Task: estimate the DFT (r2SCAN) result for Na₉Ta₂VTe₁₂ (P3m1) (remark: doubtful: the cell and its end members may not have kept one structure).
Answer: energy of mixing from Na3VTe4 and Na3TaTe4 in the I-43m structure 0.858 meV/atom